Calculated properties

[r²SCAN+rVV10] bare W(110) surface, reaction [C6H5N]H* + Mo(NtBu)2(NMe2)2 → [C6H5N]Mo(NtBu)2(NMe2)* + HNMe2 (Mo(NtBu)2(NMe2)2 = bis(tert-butylimido)bis(dimethylamido)molybdenum) at a full inhibitor layer of aniline (bound by aniline → C6H6N* + ½ H2; 2.7 per nm²), less one molecule per cell,, 1.48 nm² surface unit cell: transition-state Bader charge of the reacting H atom = 0.49 e, transition-state Bader charge of the reacting Mo atom = 2.18 e
[r²SCAN+rVV10] bare CoSi2(111) with the surface stacking sequence Si/Co/Si, reaction [C6H5N]H* + Hf(NMe2)4 → [C6H5N]Hf(NMe2)3* + HNMe2 (Hf(NMe2)4 = tetrakis(dimethylamido)hafnium) at a full inhibitor layer of aniline (bound by aniline → C6H6N* + H*; 3.6 per nm²), less one molecule per cell,, 1.10 nm² surface unit cell (remark: an unconfirmed saddle): transition-state Bader charge of the reacting H atom = 0.49 e, transition-state Bader charge of the reacting Hf atom = 2.39 e